DFT results

Hf<sub>3</sub>ZrO<sub>8</sub> (space group Amm2) by PBE → total-energy difference E − E(ordered I-42m) -0.090 meV atom⁻¹
NaAg<sub>2</sub>PS<sub>4</sub> (space group P-42c) by r2SCAN (remark: doubtful: it includes the strain energy of another functional's geometry) → total-energy difference E − E(ordered I-42m) 52.14 meV atom⁻¹
In<sub>4</sub>As<sub>3</sub>Sb (space group Pmm2) by PBE+D3 (remark: doubtful: it includes the strain energy of another functional's geometry) → total-energy difference E − E(ordered I-42m) 1.061 meV atom⁻¹
Al<sub>4</sub>PAs<sub>3</sub> (space group Amm2) by GFN1-xTB (tight binding) → total-energy difference E − E(ordered I-42m) 1.853 meV atom⁻¹
LaBiAl<sub>2</sub>O<sub>6</sub> (space group P4<sub>2</sub>/mcm) by AM05 (remark: doubtful: it includes the strain energy of another functional's geometry) → total-energy difference E − E(ordered I-42m) 1.964 meV atom⁻¹
Cu<sub>2</sub>HgSiTe<sub>4</sub> (space group C2) by PBEsol → total-energy difference E − E(ordered I-42m) 17.60 meV atom⁻¹
MgZn<sub>3</sub>O<sub>4</sub> (space group Amm2) by MACE-MPA-0 (machine-learned potential) → total-energy difference E − E(ordered I-42m) 0.441 meV atom⁻¹
CaZn<sub>3</sub>O<sub>4</sub> (space group Fmm2), I-4 ordering by MACE-MPA-0+D3(BJ) (machine-learned potential) → total-energy difference E − E(ordered I-42m) 0.000 meV atom⁻¹
ordered Ba0.5Sr0.5HfO3 (space group P42/mcm, #132) by LDA (remark: doubtful: it includes the strain energy of another functional's geometry) → total-energy difference E − E(ordered I-42m) -1.865 meV atom⁻¹
Na<sub>2</sub>SrSiS<sub>4</sub> (space group I-4) by PET-MAD-S 1.6 (machine-learned potential) → total-energy difference E − E(ordered I-42m) 81.50 meV atom⁻¹
Li<sub>3</sub>SbTe<sub>4</sub> (space group Pmm2) by PET-OMat-S (machine-learned potential) → total-energy difference E − E(ordered I-42m) 90.76 meV atom⁻¹